Computed values

With r2SCAN+rVV10, we obtain for Ag2SbY4(312) surface [I-42d] an E_surf of 1.2 J m-2.
Calculations on ordered Hg0.5Zn0.5As2 [P21/c] with HSE yield a net spin moment of 0.0 Bohr magnetons per atom.
With r²SCAN, we obtain for FeP6Si(001) surface [C2/m] (spin-unpolarized) an E_surf of 1.1 J m-2.
With r²SCAN, we obtain for Bi2NSc2 [P-3m1] a heat of formation of -1.1 eV atom⁻¹.
Calculations on vacancy-ordered double perovskite cesium tellurium iodide(331) surface with r²SCAN (remark: perhaps lowered by a distortion) yield an E_surf of 0.1 J m-2.
Calculations on BeCa6La14O42Sn7 [R3] with HSE yield a D_calc of 6.13 g/cm3 and a formation energy ΔE_cp relative to the most competing phases of 58 meV/atom.
With r2SCAN+rVV10, we obtain for As2Ge5Pt [P-1] a bulk modulus of 97 GPa.
With r2SCAN+rVV10, we obtain for Cl4MgNa2 [Pbam] an energy gain upon hole self-trapping of 0.90 eV and a single-particle level of the hole polaron measured from the VBM of 2.77 eV.